When CdPb3STe3 [Pmmm] is calculated with GGA-PBEsol (remark: doubtful: the cell and its end members may not have kept one structure), the energy relative to the composition-weighted average of Pb3CdS4 and Pb3CdTe4 in their Pmmm forms is 21.45 meV per atom.